Computed values

compound, space group, theory, largest atomic moment [μB], magnetisation [T], lead of parallel spins over the best other order [meV per magnetic atom]
MgMn7O12 (magnesium manganese oxide), "Pa-3, No. 205", r2SCAN+U, 3.35, 1.51, 7.7